Computed values

α-quartz SiO2 (P3_221), (0001) surface, 9.1 Å slab / rigid-ion Morse (force field) / surface energy: 2.58 J m-2 [experimental value: SiO2 (quartz, P3121): mean surface energy 0.78 J/m² (powder)]
SnNa4S4 (P-42_1c), (001) surface, 7.0 Å slab / PET-OMAD-S (machine-learned potential) / surface energy: 0.38 J m-2
Pt2Mo-type VNi2 (Immm), (001) surface, 3.8 Å film / PBE (remark: doubtful: it includes the strain energy of another functional's geometry) / surface energy: 2.95 J m-2
Ta4N5 (I4/m), (001) surface, 8.5 Å slab / PBEsol / surface energy: 1.75 J m-2
alpha-BiLi, (110) surface, 18.8 Å slab / PBEsol (remark: doubtful) / surface energy: 0.46 J m-2
AlNiCoTi (P4mm), (110) surface, 4.2 Å slab / PBE / surface energy: 1.59 J m-2
NbTiN2 (P-6m2), (11-20) surface, 4.4 Å slab / PBE / surface energy: 2.57 J m-2
Ge2N2O (Imm2), (110) surface, 5.9 Å slab / MACE-MPA-0 (machine-learned potential) / surface energy: 1.47 J m-2